We ran transition-state theory on optB88-vdW//r²SCAN+rVV10 (no better than guessing on published processes) on the initial uptake of (1-ethyl-1,4-cyclohexadiene)(ethylbenzene)ruthenium after the inhibitor 3-hexyne (100 Pa; a full layer wherever it stays) on bare TiN(100) vs. a-SiO$_2$, σ(OH) = 4.1 nm⁻² (p$_{precursor}$ = 10 Pa) (remark: r2SCAN+rVV10 missed its lab check on sticking probabilities; first steps on ideal surfaces, not a film's selectivity; one patch of a glass that a learned potential made; the reference surface relaxed to a lower form; the slab has a lower form; this approach missed its lab check on selectivity; uptake on SiO2 is rough; uptake on TiN(100) may be too low) and found that its log10 of the uptake rate on TiN(100) over that on SiO2 (150 °C) is -43.1.